DFT results

Formula & System & Method & Remark & Result \\
\hline
a-InGaO (In:Ga = 1:1) & O atom (bonded to 1 In and 2 Ga; 3.92 Å from the defect) at interstitial H (charge -1; as a hydroxyl; nearest metals Ga at 2.3 Å, Ga at 2.5 Å, In at 2.6 Å, Ga at 2.6 Å and In at 2.9 Å) & r2SCAN & such values missed their lab check; a learned potential made the glass; metals trap two of the electrons, and in HSE06 such forms are almost never as stable as charge +1; includes a lasting rearrangement of the glass & quadrupole coupling C_Q of ¹⁷O 2.97 MHz; field-gradient asymmetry η 0.56 \\
OH⁻-induced cleavage of the Si-C bond of SiF3-CH2OH in water (cluster model of an as-deposited or plasma-treated low-k film) & 3 extra explicit H2O, [etchant] = 1 M, associative pathway & ωB97M-V/SMD//B3LYP-D4 & this method missed its lab check & gas-phase electronic part of the Gibbs energy barrier at 25 °C 165.9 kJ/mol; continuum solvation part of the Gibbs energy barrier at 25 °C -18.2 kJ/mol; zero-point part of the Gibbs energy barrier at 25 °C -12.5 kJ/mol; thermal enthalpy part of the Gibbs energy barrier at 25 °C -2.5 kJ/mol; entropic (-TΔS) part of the Gibbs energy barrier at 25 °C 6.0 kJ/mol \\
non-crystalline In–Ga–Zn oxide with [In]:[Ga]:[Zn] = 5:1:6 & In atom (with a share of the trapped electrons; neighbours O at 2.11, 2.12 and 2.23 Å; H at 1.80 Å; nearest metal In at 2.99 Å; 1.53 Å from the defect) at an O vacancy holding one H (charge -1; as H on metal; the missing O was bonded to 4 In; nearest metals In at 1.5 Å, In at 2.1 Å, In at 2.2 Å, In at 2.5 Å and Zn at 3.7 Å) & LAK on r2SCAN geometries & such values missed their lab check, which had only other elements; a learned potential made the glass; it may ionize in a larger cell; metals trap two of the electrons, and in HSE06 such forms are almost never as stable as charge +1 & quadrupole coupling C_Q of ¹¹⁵In -142 MHz; field-gradient asymmetry η 0.89 \\
a 4-atom Mg cluster on bare β-Si3N4(0001) & unreacted with the surface & rev-vdW-DF2 & the same calculation in r2SCAN+rVV10 missed its lab check; an atom lies within the surface; the surface is metastable, as it has a lower form & energy of the heaped or upright form less the flat-lying form 1.78 eV \\
polar orthorhombic (Pca21) Hf0.5Zr0.5O2 with Sn on 6.25% of the cation sites & (111) film with εxx = εyy = +2% in the film plane, one Hf15Zr15Sn2O64 SQS supercell, homogeneous reversal, former spacer layers carrying the polarization afterwards and former polar layers acting as spacers & PBEsol & the same calculation in r2SCAN+rVV10 missed its lab check; another path to the same state is lower; real films switch at far lower fields & intrinsic coercive field from the path's steepest slope (forward) 12.0 MV/cm; intrinsic coercive field from the path's steepest slope (backward) 11.9 MV/cm \\
the reaction Al(C2H5)Cl2* → AlCl2* + C2H5* on Al-terminated NiAl(100) & - & r2SCAN+rVV10//rev-vdW-DF2 & the same calculation in rev-vdW-DF2 missed its lab check & activation barrier from the adsorbed reactant 0.59 eV; energy of the transition state relative to the gas-phase reactant -2.20 eV \\
polar orthorhombic (Pca21) ZrO2 with uncompensated vacancies on 3.12% of the O sites & (111) film at -2% biaxial strain, Zr32O62 cell, uniform polarization reversal with oxygen crossing the cation planes, through Pbcm & r2SCAN+rVV10 & this method missed its lab check; real films switch at far lower fields & intrinsic coercive field from the path's steepest slope (forward) 10.9 MV/cm; intrinsic coercive field from the path's steepest slope (backward) 11.2 MV/cm \\
gaseous BBr2SiCl3 & - & ωB97X-D3(BJ) & - & dipole moment 1.04 D \\